1. Ti3SiN (Cmcm), interstitial N: DFT-r2SCAN N–host binding energy for a single guest atom 0.70 eV, change in cell volume induced by one extra nitrogen atom 5.6 Å3, net cell magnetic moment change ΔM for one added N atom 0.00 μ_B
2. gamma-Ca2SiO4 (Pnma), N_i center: DFT-r2SCAN (remark: with the framework broken) N–host binding energy for a single guest atom -3.85 eV
3. LaPd2Al10 (Fmmm), N_i center: DFT-r2SCAN N–host binding energy for a single guest atom 1.84 eV, change in cell volume induced by one extra nitrogen atom 1.4 Å3, net cell magnetic moment change ΔM for one added N atom 0.00 μ_B
4. Nb2Mo2AlC3 (P63/mmc), N_i center: DFT-r2SCAN N–host binding energy for a single guest atom 1.76 eV, change in cell volume induced by one extra nitrogen atom 1.7 Å3, net cell magnetic moment change ΔM for one added N atom 0.00 μ_B
5. La3Mg5 (Cmmm), N_i center: DFT-r2SCAN N–host binding energy for a single guest atom 2.59 eV, change in cell volume induced by one extra nitrogen atom -26.4 Å3, net cell magnetic moment change ΔM for one added N atom 0.00 μ_B
6. Zr3PbO (Cmcm), N_i center: DFT-r2SCAN (remark: with one O atom pushed out of its site, with the framework broken) N–host binding energy for a single guest atom 3.30 eV
7. Sr5La5CuNi4O20 (P1), interstitial N: DFT-r2SCAN N–host binding energy for a single guest atom -2.61 eV, change in cell volume induced by one extra nitrogen atom 11.2 Å3, net cell magnetic moment change ΔM for one added N atom -1 μ_B
8. Zr8C4O3 (C2/m), interstitial N: DFT-PBEsol (remark: with one O atom pushed out of its site) N–host binding energy for a single guest atom 3.66 eV, change in cell volume induced by one extra nitrogen atom 0.3 Å3
9. NdPdP (P63/mmc), interstitial N: DFT-r2SCAN (remark: 4f moments left out) N–host binding energy for a single guest atom -0.02 eV, change in cell volume induced by one extra nitrogen atom 6.3 Å3, net cell magnetic moment change ΔM for one added N atom 0.00 μ_B
10. ordered TiGe0.5Si1.5 (Pmmn), N_i center: DFT-r2SCAN N–host binding energy for a single guest atom -0.88 eV, change in cell volume induced by one extra nitrogen atom 9.3 Å3, net cell magnetic moment change ΔM for one added N atom 0.00 μ_B
11. La3Co (Pnma), N_i center: DFT-r2SCAN N–host binding energy for a single guest atom 2.89 eV, change in cell volume induced by one extra nitrogen atom -3.2 Å3, net cell magnetic moment change ΔM for one added N atom -0.89 μ_B
12. ZrMoN (P4/nmm), N_i center: DFT-r2SCAN N–host binding energy for a single guest atom 0.54 eV, change in cell volume induced by one extra nitrogen atom 5.4 Å3, net cell magnetic moment change ΔM for one added N atom 0.00 μ_B